| Compound | Symmetry | Functional | Mixing enthalpy with respect to I-42m Cu$_3$SbS$_4$ and I-42m Li$_3$SbS$_4$ [meV/atom] |
|---|---|---|---|
| LiCu$_2$SbS$_4$ | #121 | vdW-DF3-opt1 | 6.186 |